Crystal  System  Functional  Remark  Result
C on O's site with added F near the interface of amorphous SiO2 on amorphous InGaZnO4 (model 2)  3.7 Å into the amorphous InGaZnO4 from interface 1  HSE  one site in one model  net magnetic moment (spin only) in charge state +5 0.00 Bohr magnetons
free-standing graphene sheet with a six-atom vacancy (one ring), O substituted at its 6 edge sites and one NO molecule on top  at the saddle point for passage through the sheet  rev-vdW-DF2 on r²SCAN+rVV10 geometries  -  net spin moment 1 Bohr magnetons
complex of one sulfur vacancy and 2 fluorine atoms near the interface of amorphous HfO2 on single-layer WS2  defect depth 1.5 Å from interface 1, host monolayer WS2  HSE06+D3(BJ)  one site in one model  net magnetic moment (spin only) in charge state -1 1 Bohr magnetons; largest atomic Hirshfeld spin population, on W, charge state -1 0.69 Bohr magnetons
1H-MoS2 monolayer (free-standing) with one upper-face S replaced by O, plus one Cl atom  as landed from underneath  HSE06-D3(BJ) on r²SCAN+rVV10 geometries  -  net spin moment 1 Bohr magnetons; calculated Γ-point energy gap Eg in a supercell with 81 sheet atoms 1.41 eV
(Si2O)≡Si• + S near the interface of HfO2/SiO2 on Si(001)  0.6 Å beneath the top (001) surface of Si in contact with SiO2, interface 1  HSE  one site in one model  net magnetic moment (spin only) in charge state -1 0.00 Bohr magnetons; S–Si bond length, the shortest bond of the S atom, in charge state -1 2.042 Å; IAO charge of the S atom, charge state -1 -0.68 e
interstitial C near the interface of Al2O3 on 4H-SiC(0001)  3.1 Å into the amorphous Al2O3 from interface 1, the Si face, (0001), of 4H-SiC against Al2O3, bonded to 1 Al + 2 O at charge +2, bonded to 4 Al at charge -4  HSE  one site in one model  net magnetic moment (spin only) in charge state -1 1 Bohr magnetons; C–O bond length, the shortest bond of the C atom, in charge state -1 1.376 Å; IAO charge of the C atom, charge state -1 -0.48 e; largest atomic Hirshfeld spin population, on C, charge state -1 0.58 Bohr magnetons
interstitial hydrogen close to the interface between Al2O3 and In0.5Ga0.5As(110)  8.0 Å into the In0.5Ga0.5As from interface 2, the lower (110) face of In0.5Ga0.5As against Al2O3, bonded to 1 As at charge +1, bonded to 1 Ga at charge -1  HSE  one site in one model  net magnetic moment (spin only) in charge state 0 1 Bohr magnetons; H–Ga bond length, the shortest bond of the H atom, in charge state 0 1.712 Å; IAO charge of the H atom, charge state 0 -0.06 e; largest atomic Hirshfeld spin population, on As, charge state 0 0.31 Bohr magnetons
Al vacancy in the near-interface region of SiO2 on polar-face Al0.25Ga0.75N  at 5.9 Å into Al0.25Ga0.75N off interface 1, the Al0.25Ga0.75N (0001) metal-polar face bordering SiO2, with bonds to 4 N  HSE  one site in one model; a broken-symmetry spin state  net magnetic moment (spin only) in charge state +1 0.00 Bohr magnetons; minimum N–N distance across the vacancy (q = +1) 3.51 Å; largest atomic Hirshfeld spin population, on N, charge state +1 0.76 Bohr magnetons
near-interface Ga vacancy, SiO2 on the polar faces of GaN  6.0 Å inside GaN from its Ga-polar (0001) interface with SiO2 (interface 1), bonded to 4 N  HSE  one site in one model; the defect moves or rebonds away from this site  net magnetic moment (spin only) in charge state +3 0.00 Bohr magnetons; minimum N–N distance across the vacancy (q = +3) 1.52 Å
an O vacancy with added S near the interface of amorphous HfO2 on amorphous In2O3  2.4 Å into the amorphous In2O3 from interface 1  HSE  one site in one model  net magnetic moment (spin only) in charge state +4 0.00 Bohr magnetons; S–O bond length, the shortest bond of the S atom, in charge state +4 1.556 Å; IAO charge of the S atom, charge state +4 0.96 e
C replacing O, plus added H, near the interface of an amorphous HfO2 layer on amorphous InGaZnO4  distance from interface 2 into the amorphous InGaZnO4: 3.7 Å  HSE  one site in one model  net magnetic moment (spin only) in charge state +3 0.00 Bohr magnetons
near-interface O vacancy in interface model 3 of SiO2 on Si(001)  2-coordinated site (all Si) in amorphous SiO2, 4.2 Å away from interface 1  HSE  one site in one model  net magnetic moment (spin only) in charge state +2 0.00 Bohr magnetons; minimum Si–Si distance across the vacancy (q = +2) 4.29 Å
single phosphorus atom on a pristine suspended single-layer 1H-WSe2 membrane  at the saddle point for passage through the sheet  RPBE-D3(0) on r²SCAN+rVV10 geometries  bonds of the sheet break open  net spin moment 1 Bohr magnetons
gallium vacancy near the heterointerface of pseudomorphic Al0.5Ga0.5N grown on GaN(0001)  d = 1.6 Å from interface 2 into GaN, (000-1) N-face of GaN abutting Al0.5Ga0.5N, NN: 4 N  HSE  one site in one model; a broken-symmetry spin state  net magnetic moment (spin only) in charge state +1 0.00 Bohr magnetons; minimum N–N distance across the vacancy (q = +1) 3.58 Å; largest atomic Hirshfeld spin population, on N, charge state +1 0.76 Bohr magnetons
H interstitial near the interface between HfO2 and In-terminated InAs(001)  1.3 Å into the InAs from interface 1, the upper cation-terminated (001) face of InAs against HfO2, bonded to 1 O at charge +1, bonded to 1 O at charge -1  HSE  one site in one model  net magnetic moment (spin only) in charge state 0 1 Bohr magnetons; H–As bond length, the shortest bond of the H atom, in charge state 0 1.551 Å; IAO charge of the H atom, charge state 0 -0.02 e; largest atomic Hirshfeld spin population, on In, charge state 0 0.32 Bohr magnetons
single F atom on free-standing 1L h-BN with a single B vacancy rimmed by 3 substitutional O atoms  at the saddle point for passage through the sheet  r²SCAN+rVV10  bonds of the sheet break open  net spin moment 1 Bohr magnetons
C-for-O substitution with H introduced near the bixbyite In2O3(001)/amorphous Al2O3 heterointerface  6.2 Å inside the bixbyite In2O3 layer, measured from interface 1  HSE  one site in one model  net magnetic moment (spin only) in charge state 0 1 Bohr magnetons; largest atomic Hirshfeld spin population, on C, charge state 0 0.56 Bohr magnetons
a Ga dangling bond (backed by two Sb and one O) near the interface of Al2O3 on Ga-terminated GaSb(001)  0.0 Å into the GaSb from interface 1, the upper cation-terminated (001) face of GaSb against Al2O3  HSE  one site in one model  net magnetic moment (spin only) in charge state -1 0.00 Bohr magnetons; Ga–O bond length, the shortest bond of the Ga atom, in charge state -1 1.909 Å; IAO charge of the Ga atom, charge state -1 0.23 e
near-interface N vacancy in Si3N4/Si(111)  3-coordinated site (all Si) in amorphous Si3N4, 1.2 Å away from interface 1  HSE  one site in one model; the defect moves or rebonds away from this site  net magnetic moment (spin only) in charge state +1 0.00 Bohr magnetons; minimum Si–Si distance across the vacancy (q = +1) 2.65 Å
N vacancy with added H and F near the interface of Al2O3 on GaN(0001)  Al2O3/GaN interface 1, gallium-polar (0001) orientation of the GaN, 1.5 Å into the GaN  HSE  one site in one model; its depth differs with its charge  net magnetic moment (spin only) in charge state +2 1 Bohr magnetons; largest atomic Hirshfeld spin population, on Ga, charge state +2 0.26 Bohr magnetons
an N dangling bond (backed by two Si) with added F near the interface of Si3N4 on the polar faces of Al0.25Ga0.75N  1.8 Å into the amorphous Si3N4 from interface 2, the N face, (000-1), of Al0.25Ga0.75N against Si3N4  HSE  one site in one model  net magnetic moment (spin only) in charge state 0 0.00 Bohr magnetons; F–N bond length, the shortest bond of the F atom, in charge state 0 1.440 Å; IAO charge of the F atom, charge state 0 -0.22 e
an N vacancy with added 2 F near the interface of Si3N4 on the polar faces of GaN  1.4 Å into the amorphous Si3N4 from interface 2, the N face, (000-1), of GaN against Si3N4  HSE  one site in one model  net magnetic moment (spin only) in charge state +2 1 Bohr magnetons; largest atomic Hirshfeld spin population, on N, charge state +2 0.74 Bohr magnetons
a Se vacancy near the interface of amorphous Al2O3 on monolayer WSe2  1.5 Å into the monolayer WSe2 from interface 2, at a site bonded to 3 W  HSE06+D3(BJ)  one site in one model  net magnetic moment (spin only) in charge state -1 1 Bohr magnetons; minimum W–W distance across the vacancy (q = -1) 3.04 Å; largest atomic Hirshfeld spin population, on W, charge state -1 0.48 Bohr magnetons
V_As near the In0.5Ga0.5P/GaAs(001) interface, with the In0.5Ga0.5P pseudomorphic  distance from interface 1 into GaAs = 2.1 Å, 4 bonds to Ga  HSE  one site in one model; the defect moves or rebonds away from this site  net magnetic moment (spin only) in charge state -3 0.00 Bohr magnetons; minimum Ga–Ga distance across the vacancy (q = -3) 2.42 Å